Calculated properties

We ran r²SCAN+rVV10 on AsH3 adsorbed on dried amorphous SiO2, with strained, exposed Si and 1.4 free OH per nm² (coverage 0.69 per nm², intact) (remark: one small patch, and a learned potential made the glass; the surface is metastable, as it has a lower form) and found that its deformation energy of the surface is 0.62 eV, its deformation energy of the adsorbate is 0.12 eV, its interaction energy of the deformed adsorbate and surface is -1.13 eV, its nonlocal dispersion term of the adsorption energy is -0.15 eV, its zero-point energy change on adsorption is 0.07 eV and its highest harmonic wavenumber of the adsorbate is 2302 cm-1. When SiH<sub>2</sub>Br<sub>2</sub> on hydroxylated α-Al<sub>2</sub>O<sub>3</sub>(0001) with 15.3 bridging OH per nm² (molecularly adsorbed at 0.73 per nm²) is calculated with r²SCAN+rVV10, the deformation energy of the surface is 1.14 eV, the deformation energy of the adsorbate is 2.69 eV, the interaction energy of the deformed adsorbate and surface is -4.53 eV, the nonlocal dispersion term of the adsorption energy is -0.36 eV, the zero-point energy change on adsorption is 0.06 eV and the highest harmonic wavenumber of the adsorbate is 2274 cm-1. We ran r²SCAN+rVV10 on atomic Cl adsorbed on amorphous HfO2 with 6.7 F per nm² (coverage 0.84 per nm²) (remark: one small patch, and a learned potential made the glass; the surface is metastable, as it has a lower form) and found that its deformation energy of the surface is 1.94 eV, its interaction energy of the deformed adsorbate and surface is -3.34 eV, its nonlocal dispersion term of the adsorption energy is -0.14 eV, its zero-point energy change on adsorption is 0.03 eV and its highest harmonic wavenumber of the adsorbate is 307 cm-1. We ran r²SCAN+rVV10 on SiF<sub>4</sub>/Si(100)-(2×1)-H (one H bonded to each dimer atom) (molecularly adsorbed at 0.85 per nm²) and found that its deformation energy of the surface is 0.00 eV, its deformation energy of the adsorbate is 0.00 eV, its interaction energy of the deformed adsorbate and surface is -0.25 eV, its nonlocal dispersion term of the adsorption energy is -0.17 eV, its zero-point energy change on adsorption is 0.01 eV and its highest harmonic wavenumber of the adsorbate is 1021 cm-1.